Computed values

| crystal | space group | system | functional | formation energy [eV] |
|---|---|---|---|---|
| Ga2Al2GeO8 | C2/m | neutral O interstitial, 39-atom cell, from the pure elements | r2SCAN | 2.65 |